First-principles data

Ag2AlCo3 (space group #12) | GGA-PBEsol | heat of formation: 0.15 eV atom⁻¹
Au2Sn2Sr3 (0 0 1) (space group #12), t_film = 22.7 Å | r²SCAN | density of states within about 0.2 eV of the Fermi energy: 0.653 states/eV per atom
CoMn2Zn (1 1 0) (space group #99), t_film = 6.0 Å | HISS (remark: doubtful: the run may have ended in a false, metastable or unconverged electronic or spin state) | density of states within about 0.2 eV of the Fermi energy: 0.194 states/eV per atom | spin polarization near EF: 36.01 % | largest on-site spin moment: 4.194 μ_B
AgLa3Se7Si (space group #173), Sb at the Se position (site 1 of 3), 1/28 substitution | vdW-DF2 (remark: doubtful: it includes the strain energy of another functional's geometry) | ΔE_sub: 2.53 eV
Hf3In3Zr (0001) (space group #176), t_film = 12.5 Å | optB88-vdW | density of states within about 0.2 eV of the Fermi energy: 0.951 states/eV per atom
AgZn2GaSe4 (space group Pm), Sn substituting for Ga, 1 in 4 | r2SCAN50 (remark: doubtful) | calculated widest gap in the density of states around EF: 2.270 eV
As6Mg4Rh7 (space group #229), neutral Rh-site vacancy (4-fold site), 34-atom cell, μi = μi(pure element) | GGA-PBEsol | formation enthalpy: 1.43 eV
Ba2S (space group #129) | BLYP | density of states within about 0.4 eV of the Fermi energy: 0.836 states/eV per atom
CdO5Zn4 (space group #44), N at the O position (next to 2 Cd and 2 Zn), 1/15 substitution | GW (G0W0 from r2SCAN) | calculated widest gap in the density of states around EF: 1.126 eV | calculated highest occupied to lowest unoccupied eigenvalue gap: 1.126 eV
GeO4Ti (space group #65), neutral antisite Ti on the Ge sublattice, 24-atom cell, μi = μi(pure element) | GGA-PBEsol | formation enthalpy: -3.87 eV
Li2CaBr4 (space group C2/m), (110) surface, 16.2 Å film | HISS | CBM depth below vacuum: 2.13 eV
Fe5O8 (space group C2/m), (100) surface, 4.8 Å film | LDA+U | density of states within about 0.2 eV of the Fermi energy: 0.372 states/eV per atom | spin polarization near EF: 100 % | largest on-site spin moment: 3.880 μ_B
NiPt (space group I41/amd), (001) surface, 9.5 Å film | GGA-PBEsol | specific surface energy: 2.44 J/m^2
Mg2N4TiZr (space group #10) | AM05 | calculated widest gap in the density of states around EF: 0.533 eV | calculated highest occupied to lowest unoccupied eigenvalue gap: 0.533 eV
B6Nb2Y (10-10) (space group #191), t_film = 18.8 Å | HSE | density of states within about 0.2 eV of the Fermi energy: 0.182 states/eV per atom
Ag2Cu3, thin (101)-oriented layer, thickness ≈ 8 Å | HSE | density of states within about 0.2 eV of the Fermi energy: 0.270 states/eV per atom